DFT results

r2SCAN+rVV10 predicts that a Mg atom (bonded to 5 C, and to 2 O of the surface) of intact adsorbed MgCp2 on hydroxylated α-Al₂O₃(0001) surface with 15.3 bridging OH groups per nm² (θ = 0.73 nm⁻²) (remark: partly dissociated, with a bond stretched by over 18%) has a minimum Mg–C bond length of 2.44 Å, a largest bonded Mg–C distance of 2.54 Å, a minimum adsorbate–substrate bond length d(Mg–O) of 2.09 Å, a longest Mg–O(surf) bond length of 2.13 Å and a height z (z = 0 at the top heavy atom of the adsorbate-free surface) of 1.8 Å.

r2SCAN+rVV10 predicts that a Mg atom (bonded to 6 C, and to 2 O of the surface) of intact adsorbed MgCp2 on amorphous SiO2 with 4.1 OH per nm² (coverage 0.69 per nm²) (remark: one small patch, and a learned potential made the glass; the surface is metastable, as it has a lower form; partly dissociated, with a bond stretched by over 18%) has a minimum Mg–C bond length of 2.36 Å, a largest bonded Mg–C distance of 2.40 Å, a minimum adsorbate–substrate bond length d(Mg–O) of 2.04 Å, a longest Mg–O(surf) bond length of 2.10 Å and a height z (z = 0 at the top heavy atom of the adsorbate-free surface) of 0.4 Å.

r2SCAN+rVV10 gives a Mg atom (bonded to 7 C, and to 2 N of the surface) of intact adsorbed MgCp2 on Si(100)-2×1 surface saturated with H–Si–Si–NH₂ dimers, all oriented the same way within a row (θ = 0.85 nm⁻²) (remark: partly dissociated, with a bond stretched by over 18%) a minimum Mg–C bond length of 2.38 Å, a largest bonded Mg–C distance of 2.48 Å, a minimum adsorbate–substrate bond length d(Mg–N) of 2.25 Å, a longest Mg–N(surf) bond length of 2.26 Å and a height z (z = 0 at the top heavy atom of the adsorbate-free surface) of 1.5 Å.

r2SCAN+rVV10 gives a Mg atom (bonded to 10 C) of gaseous bis(ethylcyclopentadienyl)magnesium (Mg(EtCp)2) (single molecule in vacuum) a minimum Mg–C bond length of 2.31 Å and a largest bonded Mg–C distance of 2.33 Å.

r2SCAN+rVV10 gives a Mg atom (bonded to 6 C, and to O of the surface) of intact adsorbed MgCp2 on Ru(0001), with a quarter layer of O in hcp hollows (2×2) (coverage 0.99 per nm²) (remark: partly dissociated, with a bond stretched by over 18%) a minimum Mg–C bond length of 2.31 Å, a largest bonded Mg–C distance of 2.40 Å, an adsorbate–substrate bond distance d(Mg–O) of 1.97 Å and a height z (z = 0 at the top heavy atom of the adsorbate-free surface) of 1.6 Å.